First-principles data

At the DFT (r2SCAN) level, Na3AgSn2O6 (space group C2/m) shows an E_form of -1.66 eV per atom.

According to r2SCAN+rVV10, Cs2Gd2TeS3 (space group P3m1) has a magnitude of the Gd spin magnetic moment with spin-orbit coupling of 6.95 Bohr magnetons.

At the DFT (r2SCAN) level, Zr2RhPt5 (space group Pbam) shows a Re ε_r at 633 nm wavelength of 12 and an imaginary relative permittivity (2nk) at 633 nm of 28.

At the DFT (r2SCAN) level, Ba2AlTaS6 (space group R-3m) shows a ⟨V_Bader⟩(Ba) of 26.4 Å^3, a ⟨V_Bader⟩(Al) of 4.4 Å^3, a ⟨V_Bader⟩(Ta) of 11.6 Å^3 and a ⟨V_Bader⟩(S) of 27.0 Å^3.

According to DFT (r2SCAN), Ti2Ga (space group Cmcm) (remark: metallic, and in good metals electrons carry most of the heat) has a B/G of 1.88, a speed of sound (longitudinal) of 5.89 km s⁻¹, a transverse wave speed c_T of 3.28 km s⁻¹, an average sound velocity of 3.66 km s⁻¹, a T_Debye of 429 K and a theoretical minimum κ_L of 1.1 W/m-K.

According to DFT (r2SCAN), NaMg4(AsO4)3 (space group I-42d) has a stiffness matrix element C11 of 221 GPa, a stiffness matrix element C12 of 85.2 GPa, a stiffness matrix element C13 of 84.7 GPa, a stiffness matrix element C33 of 158 GPa, a stiffness matrix element C44 of 73.6 GPa and a stiffness matrix element C66 of 69.9 GPa.

At the r2SCAN+rVV10 level, BaBi4O6Cl2 (space group I4/mmm) shows a modulus of rigidity (G) of 30.1 GPa, a Young's modulus of 76.1 GPa, a ν of 0.27, a crystallographic density D_x of 7.80 g/cm3, a bulk modulus under hydrostatic loading of 46.0 GPa and a universal elastic anisotropy (A_U) of 1.5.

At the r2SCAN+rVV10 level, Sn5GeCl12 (space group C2/m) shows an E_form of -1.07 eV per atom.